DFT results

With rev-vdW-DF2//r2SCAN+rVV10, we obtain for AlCl3 adsorbed on bare Cu2O(111) (coverage 0.81 per nm², intact) (remark: not checked against measurements; distant slab atoms move, so it may depend on the cell's size; the surface is metastable, as it has a lower form) an adsorption energy E_ads, with ½ E(Al2Cl6) as the adsorbate reference of -2.47 eV.

With rev-vdW-DF2, we obtain for atomic B on the stepped Mo(321) surface (boron coverage of 1.8 nm⁻², most stable position) (remark: this method missed its lab check on pure metals) an energy change on dissociating gaseous BH3 into one B adatom and 3/2 H2(g) (negative if energy is released) of -1.28 eV.

Calculations on one O2 molecule on free-standing monolayer 1H-WSe2 with two Se vacancies, one in each face and as close as they can be with RPBE-D3(0) on r2SCAN+rVV10 geometries (remark: r2SCAN+rVV10 missed its lab check on the few such cases measured; the molecule can also react with the sheet) yield a ΔE_ads in the physisorption well (negative when bound) of -0.168 eV.

Calculations on AlMe2Cl adsorbed on amorphous InGaZnO4 with 6.9 OH per nm² (0.86 intact molecules per nm²) with r2SCAN+rVV10 (remark: not checked against measurements; one small patch, and a learned potential made the glass; the surface is metastable, as it has a lower form; a bond of the surface opens) yield an adsorption energy relative to half a free dimethylaluminium chloride molecule, [AlMe2Cl]2 of -1.60 eV.

With HSE06-D3(BJ)//r2SCAN+rVV10, we obtain for the reaction InCH3(g) → InCH3* (adsorption of a growth species) on H-terminated GaN(0001) (H-covered to 0.75 monolayer, 1.05 nm² periodic surface cell) (remark: not checked against measurements) an adsorbate binding energy Eb (negative if bound) of -2.42 eV.

Calculations on atomic O on the Nb(110) surface (1.6 O atoms/nm², most stable site) with BEEF-vdW on rescaled rev-vdW-DF2 geometries (remark: the same calculation in rev-vdW-DF2 missed its lab check on pure metals) yield an adsorption energy Ead of oxygen with μ_O = E(H2O) − E(H2) (gas-phase molecules, Ead < 0 exothermic) of -2.37 eV.

With BEEF-vdW on rescaled rev-vdW-DF2 geometries, we obtain for atomic Cl on the Al-terminated RuAl(100) surface (1.4 Cl atoms/nm², most stable site) (remark: the same calculation in rev-vdW-DF2 missed its lab check on pure metals) an adsorption energy (Cl taken from gaseous HCl minus ½ H2, negative if exothermic) of -1.99 eV.

Calculations on AlMe3 adsorbed on bare Al(111) (coverage 0.91 per nm², intact) with rev-vdW-DF2 (remark: the same calculation in r2SCAN+rVV10 missed its lab check) yield an adsorption energy referenced to half a gas-phase Al2Me6 dimer of -0.23 eV.

With HSE06-D3//r2SCAN+rVV10, we obtain for AlMe3 adsorbed on amorphous HfO2 with 6.7 OH per nm² (0.84 intact molecules per nm²) (remark: not checked against measurements; one small patch, and a learned potential made the glass; a bond of the surface opens) an adsorption energy referenced to half a gas-phase Al2Me6 dimer of -1.16 eV.

Calculations on AlMe3 adsorbed on 4H-SiC(0001), with one OH on each top Si atom (1.02 intact molecules per nm²) with r2SCAN+rVV10 (remark: not checked against measurements; an idealized termination) yield an adsorption energy referenced to half a gas-phase Al2Me6 dimer of -0.27 eV.

With rev-vdW-DF2, we obtain for atomic C on the Si-terminated tetragonal WSi2(112) surface (carbon coverage of 1.2 nm⁻², most stable position) (remark: this method missed its lab check on pure metals) an E_ads = E(slab + C) − E(slab) − [E(CH4, gas) − 2 E(H2, gas)] of 2.13 eV.

Calculations on adsorbed AlCl3 on a hydroxylated wurtzite ZnO(10-10) slab with 3.0 terminal OH, 3.0 bridging OH and 3.0 H2O per square nanometre (0.75 intact molecules per nm²) with HSE06-D3//r2SCAN+rVV10 (remark: not checked against measurements; a bond of the surface opens) yield an adsorption energy E_ads, with ½ E(Al2Cl6) as the adsorbate reference of -2.03 eV.

With r2SCAN+rVV10, we obtain for AlMe3 adsorbed on bare β-Ga2O3(010) (0.73 intact molecules per nm²) (remark: not checked against measurements; partly dissociated, with a bond stretched by over 18%; the surface is metastable, as it has a lower form; at best metastable, as a reacted form is lower in r2SCAN+rVV10) an adsorption energy referenced to half a gas-phase Al2Me6 dimer of -2.16 eV.

With rev-vdW-DF2//r2SCAN+rVV10, we obtain for the reaction As4(g) → As4* (adsorption of a growth species) on clean Si(001)-2×1, with its top layer of Ge (2.36 nm² cell) (remark: not checked against measurements) an adsorbate binding energy Eb (negative if bound) of -1.24 eV.

Calculations on AlMe2Cl adsorbed on Ge(100)-(2×1), with one SH and one H on each dimer, and every SH on the same side of the row (0.78 intact molecules per nm²) with rev-vdW-DF2//r2SCAN+rVV10 (remark: not checked against measurements) yield an adsorption energy relative to half a free dimethylaluminium chloride molecule, [AlMe2Cl]2 of -0.29 eV.

With rev-vdW-DF2 on r2SCAN+rVV10 geometries, we obtain for one H2 molecule on free-standing pristine graphene (remark: r2SCAN+rVV10 missed its lab check on the few such cases measured) a ΔE_ads in the physisorption well (negative when bound) of -0.057 eV.

Calculations on one helium atom on defect-free free-standing hexagonal bilayer SiO2 with RPBE-D3(0) on r2SCAN+rVV10 geometries (remark: r2SCAN+rVV10 missed its lab check on the few such cases measured) yield a ΔE_ads in the physisorption well (negative when bound) of -0.036 eV and an energy in the potential well inside the pore with respect to the isolated gas species of -0.039 eV.

Calculations on AlMe2Cl on the clean (100) surface of copper (0.99 intact molecules per nm²) with r2SCAN+rVV10 (remark: this method missed its lab check) yield an adsorption energy relative to half a free dimethylaluminium chloride molecule, [AlMe2Cl]2 of -0.82 eV.

With HSE06-D3(BJ) on r2SCAN+rVV10 geometries, we obtain for one O2 molecule on free-standing monolayer 1H-WS2 with two S vacancies, one in each face and as close as they can be (remark: r2SCAN+rVV10 missed its lab check on the few such cases measured; the molecule can also react with the sheet) a ΔE_ads in the physisorption well (negative when bound) of -0.151 eV.

With RPBE on rescaled rev-vdW-DF2 geometries, we obtain for the F adatom on the Si-terminated Mo3Si(110) surface (fluorine coverage of 1.5 nm⁻², most stable position) (remark: the same calculation in rev-vdW-DF2 missed its lab check on pure metals) an adsorption energy (F taken from gaseous HF minus ½ H2, negative if exothermic) of -0.97 eV.

With r2SCAN+rVV10, we obtain for one He atom on free-standing pristine monolayer 1T-PtSe2 (remark: r2SCAN+rVV10 missed its lab check on the few such cases measured) a ΔE_ads in the physisorption well (negative when bound) of -0.008 eV.

Calculations on α-cristobalite SiO2(101) (4.9 single silanols per nm²) with adsorbed BH3 (0.61 intact molecules per nm²) with ωB97M-V//r2SCAN+rVV10 (remark: the same calculation in r2SCAN+rVV10 missed its lab check) yield an adsorption energy E_ads, with ½ E(B2H6) as the adsorbate reference of 0.12 eV.

Calculations on BH3 adsorbed on Ir(111), with a quarter layer of O in fcc hollows (2×2) (coverage 0.98 per nm², intact) with RPBE (remark: not checked against measurements; at best metastable, as a reacted form is lower in r2SCAN+rVV10) yield an adsorption energy E_ads, with ½ E(B2H6) as the adsorbate reference of -0.16 eV.

With rev-vdW-DF2//r2SCAN+rVV10, we obtain for the reaction GaCl(g) → GaCl* (adsorption of a growth species) on slab of InP(001)-2×2 with an adlayer of H atoms (one H on each dimer, 1.39 nm² cell) (remark: not checked against measurements) an adsorption energy (negative if bound) of -0.82 eV.

Calculations on AlMe2Cl adsorbed on fluorinated MgO(111), with 13.1 bridging F per nm² (1.09 intact molecules per nm²) with RPBE-D3//r2SCAN+rVV10 (remark: not checked against measurements) yield an adsorption energy relative to half a free dimethylaluminium chloride molecule, [AlMe2Cl]2 of 0.06 eV.

With rev-vdW-DF2//r2SCAN+rVV10, we obtain for AlMe2Cl adsorbed on hydroxylated tetragonal SrTiO3(001), SrO-ended, with 3.3 OH that bridge two Sr and 3.3 lattice OH per nm² (0.83 intact molecules per nm²) (remark: not checked against measurements; partly dissociated, with a bond stretched by over 18%; the real surface's reconstruction is left out; the surface is metastable, as it has a lower form) an adsorption energy relative to half a free dimethylaluminium chloride molecule, [AlMe2Cl]2 of -2.06 eV.

With vdW-DF2, we obtain for BH3 on clean CoSi2(111) with a Si-Co-Si trilayer termination (0.91 intact molecules per nm²) (remark: not checked against measurements) an adsorption energy E_ads, with ½ E(B2H6) as the adsorbate reference of -0.05 eV.

Calculations on one CH4 molecule on free-standing monolayer h-BN with a ten-atom hole (two fused rings) whose 8 rim atoms each carry one H (the relaxed defect's two sides differ, and one is called the upper) with RPBE-D3(0) on r2SCAN+rVV10 geometries (remark: r2SCAN+rVV10 missed its lab check on the few such cases measured) yield an adsorption energy (in its physisorption well on the upper side, negative if bound) of -0.215 eV and an adsorption energy (in its physisorption well on the way out below, negative if bound) of -0.212 eV.

With rev-vdW-DF2//r2SCAN+rVV10, we obtain for the reaction GaCH3(g) → GaCH3* (adsorption of a growth species) on clean Si(001)-2×1, with its top layer of As (2.36 nm² cell) (remark: not checked against measurements; a bond of the slab itself opens) an adsorption energy (negative if bound) of -1.93 eV.

Calculations on atomic C on the Ni/Si-terminated NiSi(111) surface (axes b < a < c, 1.3 C atoms/nm², most stable site) with r2SCAN+rVV10 on rescaled rev-vdW-DF2 geometries (remark: the same calculation in rev-vdW-DF2 missed its lab check on pure metals) yield an E_ads = E(slab + C) − E(slab) − [E(CH4, gas) − 2 E(H2, gas)] of 2.03 eV.

Calculations on C_ad on NiAl(110) (mixed Al/Ni termination) (carbon coverage of 1.4 nm⁻², most stable position) with r2SCAN+rVV10 on rescaled rev-vdW-DF2 geometries (remark: the same calculation in rev-vdW-DF2 missed its lab check on pure metals) yield an E_ads = E(slab + C) − E(slab) − [E(CH4, gas) − 2 E(H2, gas)] of 2.19 eV.

With r2SCAN+rVV10 on rescaled rev-vdW-DF2 geometries, we obtain for the N adatom on the Si-terminated IrSi(011) surface (axes b < a < c, 1.3 N atoms/nm², most stable site) (remark: the same calculation in rev-vdW-DF2 missed its lab check on pure metals) an energy change on dissociating gaseous NH3 into one N adatom and 3/2 H2(g) (negative if energy is released) of 1.65 eV.